DFT results

| Compound | Symmetry | System | Functional | Remark | Result | lab value |
|---|---|---|---|---|---|---|
| BiAs2InSe2Te4 | Pm | - | HSE06 | - | calculated Eg 0.5 eV | - |
| Ru-Cu-Pd compound RuCu5Pd3 | Imm2 | - | SevenNet-0 (machine-learned potential) | without LO-TO splitting | highest Γ-point phonon frequency 199 cm⁻¹ | - |
| Sc-Fe-Ir compound Sc2Fe3Ir | R-3m | 120° magnetically ordered state | PBEsol | - | magnetic moment 0.0 μB per atom | - |
| YIrFeB2 | I-4m2 | - | HSE06 | without LO-TO splitting | highest Γ-point phonon frequency 718 cm⁻¹ | - |
| Mn-Fe-Co-Ga compound MnFeCo4Ga2 | R-3m | R-3m-ordered, unlike-pair fraction 50% | r2SCAN | - | N(E) within ~0.4 eV of EF 0.593 states/eV per atom; spin polarization near the Fermi level -15.96 %; maximum spin magnetic moment on a single atom 3.321 μB; energy difference ΔE with respect to the R-3m arrangement having 100% dissimilar-atom pairs 36.00 meV per atom | - |
| Ir-Co-Ni-Al compound IrCoNi4Al6 | I4mm | - | PET-OMat-S (machine-learned potential) | - | E_f -0.7 eV atom⁻¹ | - |
| Nb-Co-Ag compound NbCo6Ag5 | Cmmm | - | HSE06 | - | calculated Eg 0.0 eV | - |
| Sr2FeCuO4 (strontium iron copper oxide) | C2/m | - | HSE06 | - | lattice parameter a 15.37 Å; b-axis lattice constant 3.639 Å; lattice constant c 8.734 Å; crystal density 4.877 g/cm3; average nearest-neighbor distance ⟨dNN⟩ 1.967 Å; cell angle beta (conventional cell) 91.29 degrees | - |
| PdPtNi4B2 (palladium platinum nickel boride) | Amm2 | - | r2SCAN+rVV10 | - | calculated Eg 0.0 eV | - |
| Ca-In compound Ca2In | P-62m | - | optB88-vdW | doubtful: it includes the strain energy of another functional's geometry | E_f -0.4 eV atom⁻¹ | - |
| Hf-Cu-Ga compound HfCuGa2 | Cmcm | at a pressure of 4 GPa | PBEsol | - | N(E) within ~0.2 eV of EF 0.460 states/eV per atom | - |
| Al6N3P2As | Pmm2 | - | PBEsol | - | reflectance (589 nm) 24.61 %; real refractive index (589 nm) 2.616; absorption index k at 589 nm 0.897; real refractive index (193 nm) 1.841; absorption index k at 193 nm 2.540 | - |
| Ta-Ti-Au compound Ta7TiAu4 | I4mm | - | r2SCAN | - | N(E) within ~0.4 eV of EF 0.803 states/eV per atom | - |
| PbGe11 (lead germanide) | C222 | - | SevenNet-0 (machine-learned potential) | - | E_f 0.1 eV atom⁻¹ | - |
| Hf3Ta2CrN6 (hafnium tantalum chromium nitride) | P3m1 | - | MACE-MPA-0 (machine-learned potential) | - | Hill-averaged shear modulus GH 116.3 GPa; Hill-averaged Young's modulus 307.7 GPa; second-order elastic constant C11 521.1 GPa; second-order elastic constant C12 219.6 GPa; second-order elastic constant C13 161.7 GPa; second-order elastic constant C33 478.5 GPa | - |
| 2H-tungsten disulfide | P63/mmc | - | rVV10 | - | CBM effective mass 0.56 m_e | - |
| B2 HfIr | Pm-3m | - | PET-OMat-S (machine-learned potential) | - | volume per atom 18 Å3/atom | - |
| MgAg2GeSe4 | Fmm2 | - | r2SCAN+rVV10 | - | photon energy at which the absorption coefficient reaches 10 μm⁻¹ 1.933 eV; reflectance (589 nm) 24.14 %; real refractive index (589 nm) 2.827; absorption index k at 589 nm 0.510; real refractive index (193 nm) 2.145; absorption index k at 193 nm 1.896 | - |
| Mg3Hg4Se7 (magnesium mercury selenide) | R3m | - | HSE06 | - | calculated Eg 0.5 eV | - |
| V-Mn-Ir-Co compound VMnIrCo | Pmmm | - | N12 | - | magnetic moment 0.3 μB per atom | - |
| YBa2Ag3O6 (yttrium barium silver oxide) | P4/mmm | at a pressure of 4 GPa | PBEsol | - | N(E) within ~0.4 eV of EF 0.106 states/eV per atom | - |
| PTe | Cmcm | - | rev-vdW-DF2 | - | volume per atom 24 Å3/atom | - |
| Sc6AsN5 | P31m | - | PBEsol | without LO-TO splitting | highest Γ-point phonon frequency 618 cm⁻¹ | - |
| C2HCl5 | Pnma | +0.8% uniaxial strain along [001] | r2SCAN+D3(BJ) | - | calculated lowest direct bandgap 4.862 eV | - |
| Ag2ReF6 (silver rhenium fluoride) | P-3m1 | - | PBEsol | doubtful | calculated Eg 0.3 eV | - |
| ordered Ge0.5Si2Sn0.5C2 | Cm | - | PET-MAD-S 1.6 (machine-learned potential) | - | minimum optical phonon frequency ω_min at the Γ point (imaginary modes negative) 112.3 cm⁻¹ | - |
| CH3F2NOS | P-1 | (100) in-plane biaxial strain of -1% | r2SCAN+D4 | - | volume per atom 11 Å3/atom | - |
| ZrGe | Pnma | at 2 GPa | PBEsol | - | calculated Eg 0.0 eV | ZrGe (Pnma) at ambient pressure: band gap = 0 eV (metallic, no gap) |
| Ga3AlP2As2 | Fmm2 | - | HSE06 | - | calculated lowest direct bandgap 2.106 eV | - |
| RbLiCuP (rubidium lithium copper phosphide) | P21/m | - | HSE06 | - | volume per atom 24 Å3/atom | - |
| MgAu2SiS4 | I-42m | - | r2SCAN | - | E_f -0.6 eV atom⁻¹ | - |
| Ti2AlC MAX phase | - | (10-10) in-plane biaxial strain of +4.5% | PBEsol | - | N(E) within ~0.2 eV of EF 0.365 states/eV per atom; E_strain 52.70 meV per atom; mean in-plane stress σ∥ (positive = tensile) 12.62 GPa | - |